Calculated properties

Crystal & Symmetry & System & Theory & Result \\
\hline
ordered In$_{0.75}$Ga$_{0.25}$Te$_{0.5}$Se$_{0.5}$ & R3m & +2.4% biaxial (0001) strain at constant perpendicular cell length & PET-OMat-S+D3(BJ) (machine-learned potential) & elastic strain energy 8.491 meV atom⁻¹; average of the two in-plane principal stresses (tension taken as positive) 1.720 GPa \\
ordered Hf$_{0.5}$Ti$_{0.5}$Si$_{0.5}$Ge$_{0.5}$ & P2$_{1}$/m & +2.4% biaxial (001) strain at constant perpendicular cell length & CHGNet 0.3.0 (machine-learned potential) & elastic strain energy 14.80 meV atom⁻¹; average of the two in-plane principal stresses (tension taken as positive) 5.587 GPa \\
C$_{4}$H$_{10}$N$_{2}$S$_{4}$ & P2$_{1}$/c & +3% shear, axes [010] and [001] & rVV10 & elastic strain energy 0.547 meV atom⁻¹; shear stress 0.473 GPa \\
CdHg$_{3}$Zn$_{3}$Te$_{7}$ & R3m & +2.4% biaxial (0001) strain at constant perpendicular cell length & DFT (r2SCAN) & elastic strain energy 10.69 meV atom⁻¹; average of the two in-plane principal stresses (tension taken as positive) 2.139 GPa \\
SiO$_{2}$ & P2$_{1}$ & +1.5% shear, axes [100] and [010] & Vashishta (force field) & elastic strain energy 0.134 meV atom⁻¹; shear stress 0.206 GPa \\
BaMg$_{2}$Si$_{2}$O$_{7}$ & C2/c & +3% equibiaxial strain in (001) & DFT (r2SCAN) & elastic strain energy 5.668 meV atom⁻¹; average of the two in-plane principal stresses (tension taken as positive) 2.038 GPa \\
Ba$_{2}$HfGeO$_{6}$ & P4/mmm & -1% [100] uniaxial strain & DFT-PBEsol & elastic strain energy 1.135 meV atom⁻¹; uniaxial stress (tension positive) -2.803 GPa \\
MgV$_{2}$O$_{2}$F$_{8}$ & C2/m & +2% equibiaxial strain in (001) & PET-OMAD-S+D3(BJ) (machine-learned potential) & elastic strain energy 2.514 meV atom⁻¹; average of the two in-plane principal stresses (tension taken as positive) 1.417 GPa \\